compound & system & theory & remark & ¹¹⁵In quadrupole coupling C_Q (eQV_zz/h) [MHz] \\
\hline
a-InGaZnO4 (cooling rate 3 K/ps) & In atom (bonded to 4 O; to 5 O without the defect; 2.42 Å from the defect) at an O vacancy (charge 0; the missing O was bonded to 1 In, 1 Ga and 2 Zn; nearest metals Zn at 1.7 Å, Ga at 1.8 Å, Zn at 2.3 Å, In at 2.4 Å and Zn at 2.9 Å) & LAK on r²SCAN geometries & such values missed their lab check, which had only other elements; a learned potential made the glass; the sign means little, as η is near 1 & 209 \\